Calculated properties

Compound	Case	Theory	Remark	Result
β-Si₃N₄(0001) slab with 6.0 NH₂ and 6.0 NH surface sites per nm²	reaction N-H* + InCl3 → N-InCl2* + HCl (first ligand exchange), 1.50 nm² supercell	r2SCAN+rVV10	-	ZPE correction to the activation energy relative to the adsorbed state -0.11 eV; change in zero-point energy from the separated reactants to the transition state -0.05 eV; zero-point energy correction to the adsorption energy before reaction 0.06 eV; zero-point vibrational energy (ZPVE) correction to the energy of reaction, from separated reactants to separated products -0.15 eV
GaN(101̄0), otherwise clean, with a single Mg in the closest top site of the same kind not bonded to the site	reaction NH3(g) + CH3* → NH2* + CH4(g) (exchange with a surface group; the molecule's H atom bonds to the surface group's C atom, and the rest of the molecule stays on the surface) at a surface Ga atom, H on an adjacent N, 1.32 nm² surface cell	r2SCAN+rVV10	-	ZPE correction to the activation barrier, relative to the adsorbed state -0.15 eV; ΔE_ZPE of the TS with respect to the separated reactants -0.03 eV; zero-point energy correction to the adsorption energy before reaction 0.13 eV; zero-point correction to ΔE_rxn, from the separated reactants to the separated products 0.04 eV
hydroxylated rutile SnO2(110), with 4.7 terminal OH and 4.7 bridging OH per nm²	reaction O-H* + InCp → O-In* + CpH (first ligand exchange), 1.29 nm² cell	r2SCAN+rVV10	sensitive to the slab's thickness	ZPE correction to the activation barrier, relative to the adsorbed state -0.19 eV; ΔE_ZPE of the TS with respect to the separated reactants -0.16 eV; zero-point correction to ΔE_rxn, from the separated reactants to the separated products -0.03 eV
α-cristobalite SiO₂ cut along the (101) plane and hydroxylated to 4.9 Q³ Si–OH groups per nm²	etch step (*O)3SiF + H2O(g) → (*O)2SiF(OH) + *OH (H2O breaking the Si-O back bond; biaxially strained by +2%), 1.70 nm² surface cell	r2SCAN+rVV10	-	zero-point energy correction to the barrier relative to the adsorbed reactant -0.10 eV; ΔE_ZPE of the transition state vs. separated reactants 0.00 eV; ZPE correction to the reactant adsorption energy 0.1 eV; zero-point energy correction to the reaction energy relative to the separated reactants 0.08 eV
Si₀.₅Ge₀.₅(100)(2×1) with two Cl per dimer (one on each atom)	etch step (*Si)2GeCl2 + HCl(g) → (*Si)GeCl3 + *SiH (HCl breaking the Ge-Si back bond; once the site has reacted with 1 HCl), at the germanium atom that originally has 2.17 and 2.19 Å Ge-Cl bonds and 2.41 and 2.43 Å Ge-Si bonds, losing the 2.43 Å bond, 1.22 nm² per cell	r2SCAN+rVV10	includes the strain of a crowded layer; one random arrangement of the alloy	zero-point energy correction to the barrier relative to the adsorbed reactant -0.07 eV; ΔE_ZPE of the transition state vs. separated reactants -0.05 eV; ZPE correction to the reactant adsorption energy 0.02 eV; zero-point energy correction to the reaction energy relative to the separated reactants 0.06 eV
a-Si₂N₂O slab carrying 1.7 NH₂, 3.4 OH and 3.4 NH per nm² of surface	etch step (*NH)(*O)SiF2 + HCl(g) → (*NH)SiClF2 + *OH (HCl breaking the Si-O back bond; once the site has reacted with 1 HF), Si centre, initial d(Si–F) = 1.58, 1.60 Å, d(Si–O) = 1.62 Å, d(Si–N) = 1.68 Å, breaking the bond initially 1.62 Å long, 1.18 nm² cell	r2SCAN+rVV10	a proton is already shared or passed in the adsorbed state; one patch of a glass that a learned potential made; one site of one small amorphous model; the saddle covers only a later part of the step; the surface is metastable, as it has a lower form	zero-point energy correction to the barrier relative to the adsorbed reactant -0.14 eV
Ge(111) with a single hydrogen atom chemisorbed on each first-layer germanium atom	etch step (*Ge)GeF3 + H2O(g) → *GeH + GeF3(OH)(g) (H2O breaking the last Ge-Ge back bond; once the site has reacted with 2 HF), 1.25 nm² surface cell	r2SCAN+rVV10	-	zero-point energy correction to the barrier relative to the adsorbed reactant -0.17 eV; ΔE_ZPE of the transition state vs. separated reactants -0.12 eV; ZPE correction to the reactant adsorption energy 0.06 eV
clean (0001) surface of Co	reaction AlMe3 → AlMe2* + Me* (dissociative adsorption), 0.84 nm² surface cell	r2SCAN+rVV10	other bonds change too	zero-point correction to the activation barrier, from the start of the path 0.00 eV; ΔE_ZPE of the TS with respect to the separated reactants 0.00 eV; ZPE correction to the reaction energy, separated reactants → product -0.01 eV
non-passivated silicon(111)-(2×2) bearing adatoms and rest atoms	etch step SF4(g) → F (on 1 Si) + SF3 (on 1 Si) (SF4 breaking its S-F bond), 1.54 nm² surface cell	r2SCAN+rVV10	-	ZPE correction to the activation energy from the adsorbed state -0.01 eV; ZPVE correction to the saddle-point energy relative to isolated reactants -0.01 eV; zero-point correction to the adsorption energy before reaction 0 eV; ZPE correction to the reaction energy (separated reactants → product) 0.02 eV
bare GaP(110) surface	etch step *GaF + HF(g) → *GaF-F + H (on 1 P) (HF splitting its H-F bond; once the site has reacted with 1 HF), 1.25 nm² surface cell	r2SCAN+rVV10	-	ZPE correction to the activation energy from the adsorbed state -0.08 eV; ZPVE correction to the saddle-point energy relative to isolated reactants -0.06 eV; zero-point correction to the adsorption energy before reaction 0.02 eV
hydroxylated α-Al₂O₃ (0001) with a bridging OH density of 15.3 nm⁻²	reaction O-H* + Mg(EtCp)2 → O-Mg(EtCp)* + EtCpH (first ligand exchange), 1.37 nm² supercell	r2SCAN+rVV10	-	ZPE correction to the activation energy relative to the adsorbed state -0.14 eV; change in zero-point energy from the separated reactants to the transition state -0.01 eV; zero-point vibrational energy (ZPVE) correction to the energy of reaction, from separated reactants to separated products -0.03 eV
otherwise H-covered (0001̄) surface of 4H-SiC	reaction SiF4(g) → SiF3* + F* (dissociative adsorption) at two neighbouring top atoms (bare C and bare C), 0.98 nm² surface cell	r2SCAN+rVV10	its electronic state is in doubt	ZPE correction to the activation barrier, relative to the adsorbed state -0.03 eV; ΔE_ZPE of the TS with respect to the separated reactants -0.02 eV
hydroxylated β-Ga₂O₃(010) with 5.8 terminal and 5.8 bridging OH/nm²	reaction O-H* + Ga(tBu)3 → O-Ga(tBu)2* + isobutane (first ligand exchange), 1.37 nm² surface cell	r2SCAN+rVV10	-	ZPE correction to the activation barrier, relative to the adsorbed state -0.13 eV; ΔE_ZPE of the TS with respect to the separated reactants -0.10 eV; zero-point energy correction to the adsorption energy before reaction 0.03 eV; zero-point correction to ΔE_rxn, from the separated reactants to the separated products 0.02 eV
clean AlN(000-1)-2×2 with Al adatoms	reaction GaCl3(g) → GaCl2* + Cl* (dissociative adsorption; GaCl2 goes to the N rest atom and Cl to the Al adatom) at an adatom and the nearest rest atom (bare Al and bare N), 1.00 nm² cell	r2SCAN+rVV10	-	ZPE correction to the activation barrier, relative to the adsorbed state -0.04 eV; ΔE_ZPE of the TS with respect to the separated reactants -0.01 eV; zero-point energy correction to the adsorption energy before reaction 0.03 eV
monoclinic HfO₂(1̄11) with a hydroxylated surface: terminal OH 2.3 nm⁻², bridging OH 2.3 nm⁻², H₂O 2.3 nm⁻²	reaction O-H* + Zr(NMe2)4 → O-Zr(NMe2)3* + HNMe2 (first ligand exchange), 1.31 nm² surface cell	r2SCAN+rVV10	other bonds change too	ZPE correction to the activation barrier, relative to the adsorbed state -0.04 eV; ΔE_ZPE of the TS with respect to the separated reactants -0.04 eV; zero-point energy correction to the adsorption energy before reaction 0.01 eV; zero-point correction to ΔE_rxn, from the separated reactants to the separated products 0.00 eV
SrF₂(111) surface	ligand transfer F* + AlCl(CH3)2 → CH3* + AlFCl(CH3), which hands CH3 to a top Sr atom (originally bonded to 7 F), 1.29 nm² surface cell	r2SCAN+rVV10	-	ZPE correction to the activation energy from the adsorbed state -0.04 eV; ZPVE correction to the saddle-point energy relative to isolated reactants 0.03 eV; zero-point correction to the adsorption energy before reaction 0.07 eV; change in zero-point energy from the separated reactants to the separated products -0.04 eV